Computed values

Compound	Theory	Remark	ΔE_diss(0 K) [eV]
gas-phase dissociation S(OtBu)2 → S(OtBu) + OtBu	PBE0-D3(BJ)//ωB97X-D3(BJ)	not checked against measurements	2.63